First-principles data

* water-solvated [Ce(C6H4O2)(OH)(H2O)4] complex, pentagonal bipyramidal, doublet, ligand bound by 2 phenolic O; ligand, in any protonation state: catecholate: B3LYP-D4/C-PCM with 12 explicit outer waters mean bond length from Ce to the ligand's phenolic O 2.450 Å, average Ce–O(hydroxide) bond length 2.370 angstrom, average Ce–O_w bond distance 2.632 angstrom, count of donated hydrogen bonds to outer-sphere water 7, count of accepted hydrogen bonds from outer-sphere water 9